Ge3Si (space group P-6m2), -3% uniaxial strain along [0001]
functional: GFN1-xTB (tight binding)
energy relative to the unstrained cell: 7.869 meV/atom
uniaxial stress, positive in tension: -3.542 GPa

SnGe2SiO8 (space group C2/m), uniaxial strain ε = -0.5% along [001]
functional: MACE-MPA-0 (machine-learned potential)
energy relative to the unstrained cell: 0.160 meV/atom
uniaxial stress, positive in tension: -1.032 GPa

Sb4SeTe5 (space group P1), under biaxial strain of +1% in the (010) plane, other dimensions fixed
functional: PBE+D3(BJ)
remark: doubtful: it relaxed to a cell whose proportions differ from the given one's by over 8%
energy relative to the unstrained cell: 1.664 meV/atom
mean in-plane stress, positive in tension: 0.848 GPa

wurtzite gallium phosphide (space group P63mc), +3% (11-20) biaxial strain
functional: DFT-PBEsol
energy relative to the unstrained cell: 19.63 meV/atom
mean in-plane stress, positive in tension: 5.193 GPa